First-principles data

(001)-oriented Pd2Au5Ag2 surface (space group C2/m, No. 12), 8.1 Å thick layer by DFT (PBEsol) => workfunction 4.92 eV
(110)-oriented V5Mo4Rh surface (space group P4/mmm, No. 123), 6.4 Å thick layer by hybrid DFT (HSE06) => theoretical electronic band gap 0.00 eV
MgTi3O6, slab cut parallel to the (11-20) plane, approximately 8 Å thick, indexed in the ordered unit cell, with N on the outermost O sites by HISS => theoretical electronic band gap 2.48 eV
Ti4NiGe3 (space group I4/mcm, No. 140) by PET-OMat-S (machine-learned potential) (remark: without LO-TO splitting) => highest Γ-point phonon frequency 340 cm-1
KH8N3 (space group C2221), neutral H vacancy (site 1 of 4), 48-atom cell by DD-r2SCANH => theoretical max. energy gap near E_F 5.535 eV, theoretical energy of the lowest unoccupied state relative to the highest occupied state 5.535 eV, net spin magnetisation per cell 1 μ_B, largest local magnetic moment (spin contribution) 0.301 μ_B
Al5Se8, slab cut parallel to the (001) plane, ca. 10 Å thick, outermost selenium exchanged for tellurium by hybrid DFT (HSE06) => theoretical electronic band gap 0.00 eV
ordered Hf0.6Zr0.4S0.4Se1.6 (space group Cm, No. 8), two-dimensional structure, 1 layer thick by HSE06+D3(BJ) (remark: doubtful: it includes the strain energy of another functional's geometry) => E_f -1.44 eV atom⁻¹
SrIrCoO6 (space group P312, No. 149) by PET-OMat-S (machine-learned potential) => minimum optical phonon frequency ω_min at the Γ point (imaginary modes negative) 112.9 cm-1
SrMg6Sn2 (space group P4/mmm, No. 123) by r2SCAN+SOC (remark: doubtful) => density of states within about 0.4 eV of the Fermi energy 0.327 states/eV per atom
ordered In0.5Al1.5BAs3 (space group P1, No. 1), substitutional germanium impurity at the boron site (GeB) (site 1 of 2), site fraction 1/4 by DFT (LDA) (remark: doubtful: it includes the strain energy of another functional's geometry) => substitution energy E_sub -1.21 eV
Hf3RhCo2Al3 (space group P-62m, No. 189) by SevenNet-0 (machine-learned potential) => elastic constant C44 44.63 GPa, VRH Poisson's ratio 0.394, polycrystalline longitudinal sound velocity 4.350 km/s, speed of sound (shear waves, polycrystal) 1.819 km/s, elastic-constant Debye temperature T_D 242.7 K
SrMg6Al2 (space group P4/mmm), neutral Mg vacancy (site 2 of 3), 72-atom cell by DFT (r2SCAN) => density of states within about 0.4 eV of the Fermi energy 0.431 states/eV per atom